Computed values

formula & system & functional & remark & result \\
\hline
Ir(acac)(CO) adsorbed on Ir(211) & acac: acetylacetonate & rev-vdW-DF2 & - & adsorbate net charge from Bader charge analysis -0.33 e; adsorbate-induced work function change, one adsorbate per 1.82 nm² -0.37 eV; maximum harmonic vibrational wavenumber of the adsorbate 3071 1/cm \\
Rh(chd) adsorbed on Rh(211) & chd: 1,3-cyclohexadiene & rev-vdW-DF2 & - & adsorbate net charge from Bader charge analysis -0.01 e; adsorbate-induced work function change, one adsorbate per 1.07 nm² -0.81 eV; maximum harmonic vibrational wavenumber of the adsorbate 3040 1/cm \\
Al(Me-amd) adsorbed on Ru(0001) & Me-amd: N,N'-dimethylacetamidinate & rev-vdW-DF2 & - & adsorbate net charge from Bader charge analysis 0.36 e; adsorbate-induced work function change, one adsorbate per 1.02 nm² -1.27 eV; maximum harmonic vibrational wavenumber of the adsorbate 3038 1/cm \\
InMe3 adsorbed on fluorinated wurtzite ZnO(10-10), with 11.9 F per nm² & coverage 0.75 per nm², intact & r2SCAN+rVV10 & partly dissociated, with a bond stretched by over 18%; the surface is metastable, as it has a lower form; at best metastable, as a reacted form is lower in r2SCAN+rVV10; a bond of the surface opens & Q$_{Bader}$(adsorbate), net 0.41 e; vacuum energy level shift on adsorption -1.34 eV \\
CH$_3$CHCH adsorbed on the Si-terminated Mo$_3$Si(110) surface & - & rev-vdW-DF2 & - & adsorbate net charge from Bader charge analysis -0.84 e; adsorbate-induced work function change, one adsorbate per 1.35 nm² -0.26 eV; maximum harmonic vibrational wavenumber of the adsorbate 3019 1/cm \\
atomic Br adsorbed on fluorinated α-Al2O3(0001), with 15.3 bridging F per nm² & areal density of adsorbates: 0.73 nm⁻² & r2SCAN+rVV10 & - & Q$_{Bader}$(adsorbate), net 0.01 e; vacuum energy level shift on adsorption 0.04 eV; size of the Hirshfeld-partitioned spin moment on the adsorbed species 0.96 Bohr magnetons \\
HNMe2 adsorbed on TiN(111), with a full layer of O in the places of the next N & undissociated, 1.08 molecules/nm² & r2SCAN+rVV10 & an idealized termination; a bond of the surface opens & Q$_{Bader}$(adsorbate), net 0.20 e; ΔΦ -1.80 eV \\
CCN adsorbed on the Al/Ni-terminated NiAl(110) surface & - & rev-vdW-DF2 & - & adsorbate net charge from Bader charge analysis -1.55 e; adsorbate-induced work function change, one adsorbate per 0.94 nm² 1.13 eV; maximum harmonic vibrational wavenumber of the adsorbate 2114 1/cm \\